Calculations on the (102) face of Ti4TaIr [P4/mmm, tetragonal] with r2SCAN meta-GGA yield a surface energy σ of 2.23 J m⁻². Calculations on the (10-12) face of SnIr2O6 [P-31m, trigonal] with r²SCAN+rVV10 yield a surface energy σ of 1.58 J m⁻². Calculations on the (30-31) face of LaPd3Pt2 [P6/mmm, hexagonal] with r2SCAN meta-GGA yield a surface energy σ of 1.46 J m⁻². Calculations on the (100) face of Li4LaPd2 [P42/mnm, tetragonal] with r2SCAN meta-GGA yield a surface energy σ of 0.73 J m⁻². With r²SCAN+rVV10, we obtain for the (110) face of Cu2BeSnTe4 [I-42m, tetragonal] a surface energy σ of 0.53 J m⁻². With r2SCAN meta-GGA, we obtain for the (01-12) face of AcGaN [R-3m, rhombohedral] a surface energy σ of 1.00 J m⁻². With r2SCAN meta-GGA, we obtain for the (061) face of Sc2Pd5Ge3 [Cmc21, orthorhombic] a surface energy σ of 1.31 J m⁻². With r2SCAN meta-GGA, we obtain for the (110) face of B19 TiPd [Pmma, orthorhombic] a surface energy σ of 1.89 J m⁻². Calculations on the (010) face of Rh16W7SeO48 [Fmmm, orthorhombic] with r2SCAN meta-GGA yield a surface energy σ of 1.20 J m⁻². With r2SCAN meta-GGA, we obtain for the (103) face of Al2SiSe [I-42d, tetragonal] a surface energy σ of 0.89 J m⁻². With r2SCAN meta-GGA, we obtain for the (001) face of Pd4GaSi [Pnma, orthorhombic] a surface energy σ of 1.52 J m⁻². With r2SCAN meta-GGA, we obtain for the (103) face of CdGa2GeN4 [I-42m, tetragonal] a surface energy σ of 1.96 J m⁻².